Simulation summary

WMo3N4 (Fmm2)
functional: PBE
volume: 10 Å³/atom

LaYTi₂O₆ (P4/mmm)
functional: PET-OMat-S (machine-learned potential)
lowest optical phonon at the zone centre (negative if imaginary): -200.6 cm⁻¹

HfSiC₂ (Cm)
functional: HSE06@PBE
theoretical smallest direct gap: 1.576 eV

cubic PdSe₂, initially in the pyrite phase
functional: rVV10
energy relative to the Pbca structure: 0.000 meV/atom
Poisson's ratio (Hill average): 0.404
longitudinal speed of sound in a polycrystal: 3.905 km/s
transverse speed of sound in a polycrystal: 1.570 km/s
elastic Debye temperature: 191.3 K